Computed values

1. tetragonal CuCaBN in P4/nmm, neutral vacant copper site (Va_Cu), 32-atom supercell: hybrid DFT (HSE06) electronic DOS in a window of about ±0.4 eV centered on the Fermi energy 0.233 states/eV per atom
2. cubic PtYbSb in F-43m, neutral native ytterbium interstitial (Yb_i), 24-atom supercell: DFT-PBEsol electronic DOS in a window of about ±0.4 eV centered on the Fermi energy 5.609 states/eV per atom
3. monoclinic Al7Ni5Rh2 in P2/m, neutral vacant aluminum site (Va_Al) (site 4 of 4), 28-atom supercell: hybrid DFT (HSE06) electronic DOS in a window of about ±0.4 eV centered on the Fermi energy 0.325 states/eV per atom
4. hexagonal In2PdY6 in P-62m, neutral vacant indium site (Va_In), 27-atom supercell: DFT (r2SCAN) electronic DOS in a window of about ±0.4 eV centered on the Fermi energy 1.288 states/eV per atom
5. monoclinic AgAu2Nb in Cm, neutral vacant niobium site (Va_Nb), 36-atom supercell: r2SCAN+SOC electronic DOS in a window of about ±0.4 eV centered on the Fermi energy 0.533 states/eV per atom
6. L12 TiPd3 in Pm-3m, As substituting for Pd, 1 in 24: DFT-PBEsol electronic DOS in a window of about ±0.4 eV centered on the Fermi energy 0.892 states/eV per atom
7. trigonal NbTaN2 in P-3m1: r2SCAN+rVV10 electronic DOS in a window of about ±0.4 eV centered on the Fermi energy 0.273 states/eV per atom
8. tetragonal FeHfGe in P4/nmm, neutral native hafnium interstitial (Hf_i), 24-atom supercell: DFT-PBEsol (remark: doubtful: the average over energy may be far from the value at the Fermi level itself, and can even change the other way) electronic DOS in a window of about ±0.4 eV centered on the Fermi energy 0.709 states/eV per atom
9. orthorhombic FeW3B3 in Cmcm: DFT-PBEsol electronic DOS in a window of about ±0.4 eV centered on the Fermi energy 0.516 states/eV per atom
10. orthorhombic AlAuMoTi in Pmmm: DFT-PBEsol electronic DOS in a window of about ±0.4 eV centered on the Fermi energy 0.648 states/eV per atom
11. MnPd7 in Fm-3m: hybrid DFT (HSE06) (remark: not the ground state) electronic DOS in a window of about ±0.4 eV centered on the Fermi energy 0.508 states/eV per atom, spin polarization near the Fermi level -64.98 %, max. atomic spin moment ms 4.473 μB
12. orthorhombic Ni3NbCa2As4 in C222, substitutional lead on the arsenic site (Pb_As) (site 3 of 3), 1 out of 12: TM electronic DOS in a window of about ±0.4 eV centered on the Fermi energy 0.494 states/eV per atom
13. monoclinic Mo5Si3 in C2/c: vdW-DF2 electronic DOS in a window of about ±0.4 eV centered on the Fermi energy 0.670 states/eV per atom
14. Ti2SnN in P63/mmc: r2SCAN+SOC electronic DOS in a window of about ±0.4 eV centered on the Fermi energy 0.631 states/eV per atom
15. monoclinic Al7Rh2Ru5 in P2/m: HISS electronic DOS in a window of about ±0.4 eV centered on the Fermi energy 0.293 states/eV per atom
16. tetragonal Pd2TiSb in P4/mmm: r2SCAN+SOC electronic DOS in a window of about ±0.4 eV centered on the Fermi energy 0.672 states/eV per atom